In experiments on NbI4 (Cmc21), the formation enthalpy is -260 kJ/mol. Calculations on niobium tetraiodide (NbI₄) (space group Cmc2₁, orthorhombic) with r²SCAN+rVV10 yield a formation enthalpy of -0.57 eV/atom. With r²SCAN+U, we obtain for Ca4Cu2O7 (space group P21/c) a formation enthalpy of -2.27 eV/atom. Calculations on D022 TaNi3 (space group I4/mmm) with r²SCAN yield a formation enthalpy of -0.34 eV/atom. Calculations on Rb3FeO3 (space group C2/m) with r²SCAN+U yield a formation enthalpy of -1.59 eV/atom. With r²SCAN, we obtain for perovskite NdRhO₃ a formation enthalpy of -2.35 eV/atom. Calculations on Mg₂ZnS₃ (space group Cc, monoclinic) with r²SCAN yield a formation enthalpy of -1.41 eV/atom. Calculations on Ga7AlSb8 (space group F-43m) with r²SCAN+rVV10 yield a formation enthalpy of -0.21 eV/atom. As measured, K2TiO3 (Cmcm) has a formation enthalpy of -1610 kJ/mol, or -2.781 eV/atom. Calculations on potassium metatitanate (K₂TiO₃) (space group Cmcm, orthorhombic) with HSE yield a formation enthalpy of -2.50 eV/atom.